compound; space group; system; functional; remark; result
aqueous conversion of [Zn(C2O4)(OH)(H2O)2]⁻ (distorted trigonal bipyramidal, singlet, ligand bound by 2 carboxyl O) to [Zn(C2O4)(OH)(H2O)3]⁻ (octahedral, singlet, ligand bound by 2 carboxyl O); -; "balanced by liquid water; ligand, in any protonation state: oxalate"; PBE0-D3(BJ)/SMD//B3LYP-D4 with no outer waters; not checked against measurements; standard-state Gibbs free energy change (25 °C) 15.5 kJ/mol
otherwise H-covered Si(001)-2×1 with rebonded SB steps; -; "reaction SiH2Cl2(g) → SiHCl2* + H* (dissociative adsorption; SiHCl2 goes to the Ge atom and H to the Si atom) at two neighbouring rebonded atoms at a step's foot (bare Si and bare Ge), 4.73 nm² cell"; r2SCAN+rVV10; -; "ZPE(adsorbed state before reaction) − ZPE(separated reactants) 0.01 eV; ZPE correction to the reaction energy, separated reactants → product 0.02 eV"
reaction CH3C(CH2)CH3* → CH3C(CH2)CH2* + H* on Al-terminated RuAl(100) precovered with 1.9 tmm per nm²; -; 1.07 nm² cell, tmm: trimethylenemethane; optB88-vdW//rev-vdW-DF2; "the same calculation in rev-vdW-DF2 missed its lab check on clean surfaces' barriers; any barrier to entering the layer is left out"; transition-state level on the energy profile, with the gas-phase reactant as zero 0.14 eV
gaseous SeO(OH)⁻; -; singlet, anion of: hydroxooxoselenium; ωB97X-D3(BJ); -; "harmonic frequency 1 of 6 (lowest to highest) 235 cm-1; harmonic frequency 2 of 6 (lowest to highest) 353 cm-1; harmonic frequency 3 of 6 (lowest to highest) 548 cm-1; harmonic frequency 4 of 6 (lowest to highest) 841 cm-1; harmonic frequency 5 of 6 (lowest to highest) 1016 cm-1; harmonic frequency 6 of 6 (lowest to highest) 3861 cm-1"
gas-phase dissociation GeMeCl2 → GeMeCl + Cl; -; -; r2SCAN-D4//ωB97X-D3(BJ); not checked against measurements; bond dissociation energy at 0 K 2.83 eV
CCHCH2CC adsorbed on Ru(0001); -; -; optB88-vdW//rev-vdW-DF2; the same calculation in rev-vdW-DF2 missed its lab check; formation energy with CH4(g) and H2(g) as reference states 4.83 eV
vapor-phase ligand redistribution WF6 + Al(N(CH3)2)3 → W(N(CH3)2)F5 + Al(N(CH3)2)2F; -; -; ωB97X-D3(BJ); -; "entropy of the singlet transition state for step 2 of 2 relative to the separated reactants at 298 K and 1 bar -204.4 J/(mol K); change in zero-point energy from the free reactants to the transition state of step 2 of 2 on the singlet surface 11.9 kJ/mol"
gas-phase dissociative ionization e⁻ + GaMe2(AsH3) → GaMe(AsH3) + CH3⁺ + 2 e⁻; -; -; ωB97M-V//ωB97X-D3(BJ); not checked against measurements; thermodynamic threshold (T = 0 K) 11.18 eV
3C-SiC (F-43m) containing 3.0×10²¹ cm⁻³ of substitutional Te_Si (6.25% of the Si sublattice); -; non-SOC calculation, ordered array of neutral impurities, host at its undoped r2SCAN lattice constants; TASK on r2SCAN geometries; not checked against measurements; free-electron-to-donor ratio n/N_D 2
gaseous Zn(NHMe)⁺; -; singlet, cation of: (methylamido)zinc; ωB97X-D3(BJ); "a ground state's spin is unsure; the ion is at best metastable"; distance between Zn and N 1.884 Å
InGaZnO4 in the amorphous state; -; "O atom (neighbours Ga at 1.86 Å (which has 3 O), Ga at 1.86 Å (4 O), In at 2.33 Å (5 O), Zn at 2.45 Å (5 O); 2.56 Å from the defect) at an O vacancy (charge +1; the missing O was bonded to 2 In and 1 Ga; nearest metals In at 1.7 Å, Ga at 1.9 Å, In at 2.3 Å, Ga at 3.7 Å and Ga at 3.7 Å)"; LAK on r2SCAN geometries; "not checked against measurements; a learned potential made the glass; this form is never the stable one in HSE06"; "¹⁷O isotropic hyperfine coupling constant -56.5 MHz; smallest-magnitude ¹⁷O A-tensor principal component -47.4 MHz; ¹⁷O HFC tensor principal value of intermediate magnitude -47.6 MHz; principal ¹⁷O HFCC (largest in magnitude) -74.6 MHz"
O interstitial in amorphous In-Ga-O (In:Ga = 2:1); -; at a site where it rests at charge 0 as a peroxide ion, with O bonded to Ga at 1.98 Å, In at 2.30 Å, In at 2.32 Å, and O bonded to Ga at 2.13 Å, In at 2.13 Å, Fermi level at the conduction band minimum, against ½O2; DFT-HSE06; "a learned potential made the glass; not checked against measurements, and a related check on crystals missed; a single hole may be bound too weakly; one site in one model"; formation energy at charge -1 0.81 eV
the gas-phase reaction [ScH3]2 → 2 ScH3; -; -; a collision-limit estimate on CCSD(T)//PBE0-D3(BJ); not checked against measurements; "log10 of an upper bound on the high-pressure rate constant in s⁻¹ at 200 °C -10.0; log10 of an upper bound on the high-pressure rate constant in s⁻¹ at 300 °C -4.9; log10 of an upper bound on the high-pressure rate constant in s⁻¹ at 400 °C -1.4"
bare W(110) slab; -; recoil ejection of W from the surface, 0.85 nm² cell at 0 K, one run after an energy transfer of 11.18 eV knocks the outermost W outward along the normal, initially 10 W–W bonds to the surface; r2SCAN molecular dynamics; -; "outward z-displacement of W at time 15.94 fs 0.54 Å; outward z-displacement of W at time 33.28 fs 1.07 Å; outward z-displacement of W at time 49.12 fs 1.52 Å; outward z-displacement of W at time 70.85 fs 2.05 Å; outward z-displacement of W at time 96.8 fs 2.58 Å; outward z-displacement of W at time 123.11 fs 3.02 Å"
Br atom transfer from adsorbed SiBrI to the Si-terminated NbSi2(10-12) surface, leaving SiI*; -; -; r2SCAN+rVV10//rev-vdW-DF2; "not checked against measurements; a pose with a barely broken bond is lower"; reaction energy relative to isolated adsorbed species, without coadsorbate interactions -1.03 eV
amorphous mixed oxide of indium, gallium and zinc in the atomic proportions 1:1:2; -; "O atom (neighbours Zn at 1.98 Å (which has 4 O), Zn at 1.99 Å (4 O), In at 2.10 Å (5 O), In at 2.38 Å (6 O); 2.43 Å from the defect) at an O vacancy (charge +1; the missing O was bonded to 1 In and 2 Zn; nearest metals Zn at 1.7 Å, Zn at 2.2 Å, In at 2.2 Å, Zn at 2.8 Å and In at 3.2 Å)"; DFT-r2SCAN; "a learned potential made the glass; it may ionize in a larger cell; this form is never the stable one in HSE06"; "spin-up minus spin-down s-electron count in the atomic PAW sphere 0.004 electrons; on-site p spin magnetisation within the PAW radius 0.035 electrons"
5-layer stack of BN in Ab Bc Ab Ca Ab stacking; -; site order: bottom to top, uppercase = anion; rev-vdW-DF2; not checked against measurements; "lattice constant (fixed at the monolayer value) 2.509 Å; binding energy per interface between layers 21.32 meV Å⁻²; electrostatic potential of the top vacuum region relative to the bottom one -8.0 mV; out-of-plane polarization P_2D (positive upward) -0.071 pC/m"
wurtzite-type CoO(0001) surface with a bridging OH coverage of 5.7 nm⁻² (model of the native oxide of Co); -; "MoCl5 adsorbed on a full inhibitor layer of acetylacetone (enol) (bound by Hacac + OH* → C5H7O2* + H2O; 2.8 per nm²), cell footprint 1.40 nm²"; HSE06-D3(BJ)//r2SCAN+rVV10; "not checked against measurements; a surface atom is drawn up, over an unknown barrier; includes a rearrangement of the surface"; molecular ΔE_ads (negative for binding) -3.68 eV
amorphous In-Ga-Zn oxide (In:Ga:Zn = 3:2:1); -; "O atom (neighbours Ga at 1.83 Å (which has 4 O), Zn at 1.86 Å (4 O), In at 2.17 Å (6 O); 2.95 Å from the defect) at an O vacancy (charge 0; the missing O was bonded to 2 In and 1 Zn; nearest metals In at 1.6 Å, In at 2.3 Å, Ga at 2.8 Å, Zn at 2.9 Å and Ga at 3.4 Å)"; LAK on r2SCAN geometries; "such values missed their lab check; a learned potential made the glass"; "NQCC C_Q for ¹⁷O 4.50 MHz; quadrupole asymmetry parameter η 0.10"
polar o-ZrO2 with 3.12% of the cations replaced by Ba and 1.56% of the O sites left vacant as compensation; -; ε = +2% (biaxial), (111) film, Zr31BaO63 SQS supercell, uniform P reversal, spacer and polar layers trading places; DFT-PBEsol; not checked against measurements; "energy barrier to polarisation reversal, ΔE_b 37.4 meV per formula unit; E_reversed − E_initial (dopants fixed in place) 16.8 meV per formula unit; P_s along c (ΔP/2) 44.9 μC cm⁻²"
Pt; Fm-3m; free-standing 0.78 nm thick (100) film, 4 atomic layers, 300 K, current along [001]; DFT-PBEsol; not checked against measurements; "Sharvin conductance per unit width with E_F shifted by -0.2 eV 16.6 G₀/nm; Sharvin conductance per unit width with E_F shifted by -0.1 eV 16.1 G₀/nm; Sharvin conductance per unit width with E_F shifted by +0.1 eV 14.4 G₀/nm; Sharvin conductance per unit width with E_F shifted by +0.2 eV 11.9 G₀/nm"
PH3⁺ + Rh(CO) + 2e⁻ fragmentation channel of gas-phase Rh(CO)(PH3) under electron impact; -; -; PBE0-D3(BJ)//ωB97X-D3(BJ); not checked against measurements; thermodynamic threshold (T = 0 K) 11.18 eV
m-hafnium oxide; -; (N(O) + N(O)) complex, charge -1, spin 1/2, on the O site with 4 Hf at a mean 2.20 Å and the O site with 4 Hf at a mean 2.20 Å, about Ci symmetry, nucleus: O with 4 Hf at 2.14 to 2.26 Å, 2.78 Å from the atom with the most spin, mean of 2 alike; DFT-HSE06; this charge is never the stable one; "¹⁷O A_iso -4.31 MHz; axial component of the ¹⁷O hyperfine tensor, (A∥ − A_iso)/2 -2.69 MHz; Voronoi spin population of the atom 0.016 electrons; site-projected net spin of s character (PAW sphere) 0.001 electrons; spin-up minus spin-down p occupation in the atom's PAW sphere 0.012 electrons"
gas-phase reaction ZrEt4 + NH3 → ZrEt3(NH2) + C2H6; -; -; transition-state theory on PBE0-D3(BJ); "not checked against measurements; the barrier from the reactants' complex may be much higher"; "lg(k′/s⁻¹) at 200 °C and 100 Pa coreactant partial pressure, pseudo-first-order -0.6; lg(k′/s⁻¹) at 300 °C and 100 Pa coreactant partial pressure, pseudo-first-order -0.2; lg(k′/s⁻¹) at 400 °C and 100 Pa coreactant partial pressure, pseudo-first-order 0.1"
(01-12) surface of InF3; -; reaction In* + 3 F* + 2 HI(g) → In vacancy + InFI2(g) + 2 HF(g) at a top In atom (originally bonded to 6 F), simulation cell with a 1.17 nm² cross-section parallel to the surface; r2SCAN+rVV10; this method missed its lab check on which materials etch; overall ΔE per removed atom 3.07 eV
bare α-Al2O3 (0001) substrate; -; intact adsorbed AlEt3, coverage = 0.73/nm2; r2SCAN on r2SCAN+rVV10 geometries; at best metastable, as a reacted form is lower; ΔE_vac relative to the adsorbate-free surface -0.20 eV
gas-phase dissociative electron attachment e⁻ + Rh(MeCp)(C2H4) → Rh(C2H4) + MeCp⁻; -; -; B2GP-PLYP-D3(BJ)//ωB97X-D3(BJ); not checked against measurements; thermodynamic threshold (T = 0 K) 1.89 eV
methylated a-SiO2 representing SiOCH, with surface densities of 2.8 nm⁻² for Si-CH3 and 1.4 nm⁻² for OH; -; "bis(acetylacetonato)dicarbonylruthenium adsorbed on a full inhibitor layer of (dimethylamino)trimethylsilane (bound by SiMe3(NMe2) + H* → SiC3H9* + C2H7N; 0.7 per nm²), cell footprint 1.45 nm²"; transition-state theory on r2SCAN+rVV10; "not checked against measurements; one patch of a glass that a learned potential made; the slab may have a lower form; with estimated vibrations"; "Arrhenius activation energy of molecular desorption at 250 °C 0.84 eV; log10 of the pre-exponential for desorption of the adsorbed molecule without reaction, in s⁻¹, at 250 °C 18.7; log10[k_des,mol (s⁻¹)] at 150 °C 8.6; log10[k_des,mol (s⁻¹)] at 250 °C 10.6; log10[k_des,mol (s⁻¹)] at 350 °C 11.9"
trigonal Al3Cu2; P-3m1; -; DFT-r2SCAN; not checked against measurements; "λ_e-ph 0.230; λ_tr along the a axis 0.233; λ_tr,c 0.237; logarithmically averaged phonon energy ħω_log 22.0 meV"
Si4O5N2 in the amorphous state; -; reaction Si-O + H2O → Si-OH + H-O of one molecule with one Si-O bond, at a typical Si–O–Si linkage of 149°, breaking bond 1.61 Å, target Si bonded to 3 O and 1 N, leaving O to 2 Si; PBE0-D3(BJ) on r2SCAN+rVV10 geometries; "barely checked against measurements; a learned potential made the glass; probably about 0.2 eV too low, to judge by coupled cluster on molecules"; "transition-state energy relative to the gas-phase molecule and pristine glass 1.92 eV; activation energy relative to the molecule's lowest-energy state next to the bond 1.99 eV"
gas-phase negative ion formation via e⁻ + GaCl2(OH) → GaCl(OH) + Cl⁻; -; -; B2GP-PLYP-D3(BJ)//ωB97X-D3(BJ); not checked against measurements; thermodynamic threshold (T = 0 K) 0.66 eV
bare rutile-phase TiO2(110) slab; -; reaction Ti* + SiF4(g) → [1 Si in Ti's place]* + TiF4(g) at a top Ti atom (originally bonded to 5 O), simulation cell with a 1.15 nm² cross-section parallel to the surface; r2SCAN+rVV10; "not checked against measurements; sensitive to the slab's thickness"; reaction energy ΔE of the surface conversion 1.15 eV